compound; symmetry; case; theory; remark; result
O16Sr2Zr7; #148; Zn interstitial defect (Zn_{i}); r2SCAN, against HSE06's band edges; -; "depth of the donor charge transition level from the CBM 1.34 eV; deepest defect transition level, from the nearer of the VBM and CBM 1.34 eV"
HfN3Ta; #62; Lu incorporated on the Hf sublattice (LuHf); r2SCAN, against HSE06's band edges; -; "depth of the donor charge transition level from the CBM 0.48 eV; EA − EV 0.05 eV; deepest defect transition level, from the nearer of the VBM and CBM 0.05 eV"
Ag2SSnTe2; #36; Pd incorporated on the Ag sublattice (PdAg); r2SCAN+rVV10, against HSE06's band edges; -; "depth of the donor charge transition level from the CBM 0.46 eV; EA − EV 0.54 eV; deepest defect transition level, from the nearer of the VBM and CBM 0.13 eV"
PZT 75/25; #107; Tl interstitial defect (Tl_{i}); a hydrogen-like model (on r2SCAN's band mass); a hydrogen-like estimate; depth of the donor charge transition level from the CBM 0.00 eV
Bi12O20Sn; #197; Fe interstitial defect (Fe_{i}); r2SCAN, against HSE06's band edges; -; "depth of the donor charge transition level from the CBM 0.81 eV; EA − EV 2.71 eV; deepest defect transition level, from the nearer of the VBM and CBM 1.73 eV"
Cd2Te3Zn; #9; Cr incorporated on the Zn sublattice (CrZn); r2SCAN+rVV10, against HSE06's band edges; -; "depth of the donor charge transition level from the CBM 1.35 eV; EA − EV 1.30 eV; deepest defect transition level, from the nearer of the VBM and CBM 0.46 eV"
orthorhombic YF3; Pnma; interstitial Ni; r2SCAN, against HSE06's band edges; -; "depth of the donor charge transition level from the CBM 3.26 eV; EA − EV 8.31 eV; deepest defect transition level, from the nearer of the VBM and CBM 4.71 eV"
Cd3MgTe4; #38; Ge incorporated on the Te sublattice (GeTe); r2SCAN+rVV10, against HSE06's band edges; -; "depth of the donor charge transition level from the CBM 1.54 eV; peak emission energy Eem of the defect 0.22 eV; classical barrier for nonradiative carrier capture 0.05 eV"
N4SiSnZn2; #31; Fe incorporated on the Sn sublattice (FeSn); r2SCAN, against HSE06's band edges; -; "depth of the donor charge transition level from the CBM 1.97 eV; EA − EV 1.06 eV; deepest defect transition level, from the nearer of the VBM and CBM 1.06 eV"
strontium dialuminate; #15; N incorporated on the O sublattice (NO); r2SCAN, against HSE06's band edges; -; "depth of the donor charge transition level from the CBM 4.16 eV; depth of the deepest N level 2.55 eV; EA − EV 2.99 eV"
Cd4Te5Zn; #160; Ge incorporated on the Te sublattice (GeTe); r2SCAN+rVV10, against HSE06's band edges; -; depth of the donor charge transition level from the CBM 1.35 eV
CdCu2GeS3Se; #8; Cd interstitial (Cd_{i}); r2SCAN, against HSE06's band edges; -; "depth of the donor charge transition level from the CBM 0.61 eV; deepest defect transition level, from the nearer of the VBM and CBM 0.61 eV"
Ag2CdS4Si; #31; Pt incorporated on the Ag sublattice (PtAg); r2SCAN, against HSE06's band edges; -; "depth of the donor charge transition level from the CBM 1.52 eV; EA − EV 1.16 eV; deepest defect transition level, from the nearer of the VBM and CBM 1.04 eV; peak emission energy Eem of the defect 0.63 eV; classical barrier for nonradiative carrier capture 0.18 eV"
CdMg3S4; #215; Mo incorporated on the Mg sublattice (MoMg); r2SCAN, against HSE06's band edges; -; "depth of the donor charge transition level from the CBM 0.75 eV; EA − EV 3.02 eV; deepest defect transition level, from the nearer of the VBM and CBM 1.67 eV"
Al2O5Sr2; #46; Be incorporated on the Al sublattice (BeAl); r2SCAN, against HSE06's band edges; -; depth of the donor charge transition level from the CBM 4.39 eV
strontium orthogermanate; #33; Cu interstitial defect (Cu_{i}); r2SCAN, against HSE06's band edges; -; "depth of the donor charge transition level from the CBM 1.36 eV; deepest defect transition level, from the nearer of the VBM and CBM 1.75 eV; EA − EV 4.12 eV"
cinnabar (mercury sulfide); -; As incorporated on the S sublattice (AsS); r2SCAN+rVV10, against HSE06's band edges; -; "depth of the donor charge transition level from the CBM 1.74 eV; EA − EV 0.96 eV; deepest defect transition level, from the nearer of the VBM and CBM 0.96 eV"
O24Pb8Ti3Zr5; #6; Li incorporated on the Pb sublattice (LiPb); r2SCAN, against HSE06's band edges; -; "depth of the donor charge transition level from the CBM 3.37 eV; EA − EV 0.25 eV; deepest defect transition level, from the nearer of the VBM and CBM 0.25 eV"
ZnAl2GeN4; I-42m; interstitial Co; r2SCAN, against HSE06's band edges; -; "depth of the donor charge transition level from the CBM 1.17 eV; EA − EV 3.81 eV; deepest defect transition level, from the nearer of the VBM and CBM 1.88 eV"
Cu2GeO3; Cc; interstitial H; r2SCAN, against HSE06's band edges; -; "depth of the donor charge transition level from the CBM 0.41 eV; deepest defect transition level, from the nearer of the VBM and CBM 0.41 eV; EA − EV 1.31 eV; H⁺ interstitial formation energy at the valence band edge 0.22 eV"
CdS2Zn; #115; Pb incorporated on the Cd sublattice (PbCd); r2SCAN, against HSE06's band edges; -; "depth of the donor charge transition level from the CBM 1.54 eV; deepest defect transition level, from the nearer of the VBM and CBM 1.00 eV"
Mg8ZnN6; P63/mcm; Cu on Mg's site; r2SCAN, against HSE06's band edges; -; "depth of the donor charge transition level from the CBM 1.51 eV; EA − EV 1.96 eV; deepest defect transition level, from the nearer of the VBM and CBM 0.67 eV"
As2Ge2Se5; #164; C interstitial defect (C_{i}); r2SCAN+rVV10, against HSE06's band edges; -; "depth of the donor charge transition level from the CBM 0.61 eV; EA − EV 0.14 eV; deepest defect transition level, from the nearer of the VBM and CBM 0.14 eV"
B9MgN; #166; Si incorporated on the N sublattice (SiN); r2SCAN, against HSE06's band edges; -; "depth of the donor charge transition level from the CBM 1.33 eV; EA − EV 2.08 eV; deepest defect transition level, from the nearer of the VBM and CBM 1.04 eV; peak emission energy Eem of the defect 1.55 eV; classical barrier for nonradiative carrier capture 1.15 eV"
ZnIn2SnP4; I-42m; Cd on Sn's site; r2SCAN, against HSE06's band edges; -; "depth of the donor charge transition level from the CBM 1.35 eV; EA − EV 0.11 eV; deepest defect transition level, from the nearer of the VBM and CBM 0.28 eV; peak emission energy Eem of the defect 1.06 eV; classical barrier for nonradiative carrier capture 2.57 eV"
Hf3O12Sc4; #2; Ir incorporated on the Hf sublattice (IrHf); r2SCAN, against HSE06's band edges; -; "depth of the donor charge transition level from the CBM 3.75 eV; EA − EV 2.97 eV; deepest defect transition level, from the nearer of the VBM and CBM 2.97 eV"
BeMgP4Si2; #82; C incorporated on the P sublattice (CP); r2SCAN, against HSE06's band edges; -; "depth of the donor charge transition level from the CBM 1.81 eV; EA − EV 0.34 eV; deepest defect transition level, from the nearer of the VBM and CBM 0.34 eV"
AgGaSTe; #9; Bi incorporated on the S sublattice (BiS); r2SCAN+rVV10, against HSE06's band edges; -; "depth of the donor charge transition level from the CBM 1.29 eV; EA − EV 1.01 eV; deepest defect transition level, from the nearer of the VBM and CBM 0.62 eV"
Ag2MgGeSe4; Pc; interstitial H; r2SCAN+rVV10, against HSE06's band edges; -; "depth of the donor charge transition level from the CBM 0.40 eV; EA − EV 1.33 eV; deepest defect transition level, from the nearer of the VBM and CBM 0.40 eV; H⁺ interstitial formation energy at the valence band edge 0.54 eV"
Ge4S3Se; #2; B incorporated on the Ge sublattice (BGe); r2SCAN+rVV10, against HSE06's band edges; -; "depth of the donor charge transition level from the CBM 0.57 eV; EA − EV 1.06 eV; deepest defect transition level, from the nearer of the VBM and CBM 0.57 eV"
La3Sc5O12; Ia-3d; Co on Sc's site; r2SCAN, against HSE06's band edges; -; "depth of the donor charge transition level from the CBM 3.16 eV; EA − EV 2.96 eV; deepest defect transition level, from the nearer of the VBM and CBM 2.26 eV"
Ca4O19Ta6; #197; Zr incorporated on the Ta sublattice (ZrTa); r2SCAN, against HSE06's band edges; -; "depth of the donor charge transition level from the CBM 3.15 eV; deepest defect transition level, from the nearer of the VBM and CBM 1.14 eV; EA − EV 1.14 eV"